Simulation summary

DD-PBE0 on HSE06 geometries gives the point defect Cu_Zr in m-zirconia (charge 0, spin 1/2, about C1 symmetry, nucleus: Zr with 7 O at 2.05 to 2.28 Å, 2.11 Å from the atom with the most spin) (remark: not checked against measurements) a quadrupolar coupling constant of ⁹¹Zr of -20.3 MHz.